## Nb$_3$S$_4$ in #176, C substituting for S (6-fold site), sublattice concentration 1/16
HSE results
substitutional energy: 2.79 eV

## TaCrN in #157, O substituting for N (site 2 of 2), sublattice concentration 1/9
r²SCAN results
substitutional energy: -0.38 eV